Simulation summary

| compound | system | functional | remark | result |
|---|---|---|---|---|
| perovskite CaTiO3 with 1 Ba for Ca and 1 Zr for Ti in 8 formula units | one quasi-random cell, stress-free, space group P1 | r2SCAN+rVV10 | not checked against measurements | oxygen character of the valence-band-edge states 0.98; fractional contribution of titanium to the conduction band edge 0.90; fractional contribution of oxygen to the conduction band edge 0.07 |
| coherent, periodic (001) multilayer of perovskite-phase BaTiO3 and BaSnO3 | 2/2 period, free-standing, space group No. 38 (Amm2) | r2SCAN+rVV10 | not checked against measurements | oxygen character of the valence-band-edge states 0.99; fractional contribution of tin to the conduction band edge 0.46; fractional contribution of oxygen to the conduction band edge 0.30; fractional contribution of titanium to the conduction band edge 0.24 |
| Ruddlesden-Popper Sr4Ti3O10 with 2 La_Sr + 2 Na_Sr in a supercell of 2 formula units | lowest arrangement found, stress-free, space group Pc | r2SCAN+rVV10 | not checked against measurements; the Ruddlesden-Popper cell can't hold tilts that may lower it; its symmetry isn't settled | oxygen character of the valence-band-edge states 0.98; fractional contribution of titanium to the conduction band edge 0.95 |
| perovskite SrTiO3 with 4 Ca for Sr and 4 Hf for Ti in 8 formula units | one quasi-random cell, stress-free, space group P1 | r2SCAN+rVV10 | not checked against measurements | oxygen character of the valence-band-edge states 0.96; fractional contribution of titanium to the conduction band edge 0.85; fractional contribution of hafnium to the conduction band edge 0.07; fractional contribution of oxygen to the conduction band edge 0.06 |